Simulation summary

Calculations on the initial uptake of HfCl4 after the inhibitor (dimethylamino)trimethylsilane (100 Pa; a layer with a one-molecule gap in each cell wherever it stays) on TiN(111), with a full layer of NH in the places of the next N versus amorphous SiO2 with 4.1 OH per nm² (precursor gas at 10 Pa) with transition-state theory on rev-vdW-DF2//r2SCAN+rVV10 (no better than guessing on published processes) (remark: this method missed its lab check on sticking probabilities; first steps on ideal surfaces, not a film's selectivity; one patch of a glass that a learned potential made; the slab has a lower form; this approach missed its lab check on selectivity; uptake on SiO2 may be too high) yield a log10 of the uptake rate on NH-covered TiN over that on SiO2 (150 °C) of 3.1 and a log10 of the uptake rate on NH-covered TiN over that on SiO2 (250 °C) of 3.4.